Calculated properties

With DFT-r2SCAN, we obtain for Cu2MnGeSe4 (space group I-42m) an E_form of -0.46 eV atom⁻¹. Calculations on huntite-type lanthanum iron borate with r²SCAN+U yield an E_form of -2.50 eV atom⁻¹. With DFT-r2SCAN, we obtain for fluorite calcium fluoride an E_form of -4.25 eV atom⁻¹. When it is measured, the formation enthalpy is -290.3 kcal/mol. With DFT-r2SCAN, we obtain for Zn7Be8NiS16 (space group P1) an E_form of -1.02 eV atom⁻¹. Calculations on Ba2SnS4 (space group #14) with DFT-r2SCAN yield an E_form of -1.68 eV atom⁻¹. With DFT-r2SCAN, we obtain for Pd5InSi (space group #123) an E_form of -0.61 eV atom⁻¹. With DFT-r2SCAN, we obtain for ordered Hf0.125Zr0.875N (space group #225) an E_form of -1.93 eV atom⁻¹. Calculations on ZrCd8Sn3Ge4P16 (space group #82) with r²SCANh yield an E_form of -0.22 eV atom⁻¹. With r²SCAN+rVV10, we obtain for Pb15FeS48 (space group #8) an E_form of -0.24 eV atom⁻¹. With DFT-r2SCAN, we obtain for U3Co2Ge7 (space group #65) an E_form of -0.40 eV atom⁻¹. With DFT-PBEsol, we obtain for Hf3OsCu2 (space group #164) an E_form of -0.32 eV atom⁻¹. Calculations on CrPt2 (space group Cmmm) with DFT-r2SCAN yield an E_form of -0.39 eV atom⁻¹. Calculations on Ca2CdP2 (space group Cmc21) with optB86b-vdW yield an E_form of -0.99 eV atom⁻¹. Calculations on Ni6Zn2B (space group #225) with DFT-PBEsol yield an E_form of -0.23 eV atom⁻¹. With DFT-r2SCAN, we obtain for LiMgPd2Al2 (space group #26) an E_form of -0.62 eV atom⁻¹. With r²SCAN+rVV10, we obtain for BaLa2O4 (space group #62) an E_form of -3.49 eV atom⁻¹. With DFT-r2SCAN, we obtain for AuSc16Mo7O48 (space group #69) an E_form of -2.92 eV atom⁻¹. With DFT-r2SCAN, we obtain for TaRu2Pt (space group #123) an E_form of -0.50 eV atom⁻¹. Calculations on BiSiTe3 (space group P-31m) with HSE06+D3 yield an E_form of -0.20 eV atom⁻¹. With rev-vdW-DF2, we obtain for LiHf3S6 (space group P-3m1) an E_form of -1.63 eV atom⁻¹. Calculations on Bi3Se2Br (space group #139) (no spin) with r²SCAN+rVV10 yield an E_form of -0.04 eV atom⁻¹. Calculations on ordered Cs0.25Na0.75Li3SiO4 (space group #87) with DFT-r2SCAN yield an E_form of -2.50 eV atom⁻¹. With DFT-r2SCAN, we obtain for K4CdP2 (space group R-3m) an E_form of -0.47 eV atom⁻¹. Calculations on RbSr2BiO5 (space group #62) with DFT-r2SCAN yield an E_form of -2.08 eV atom⁻¹.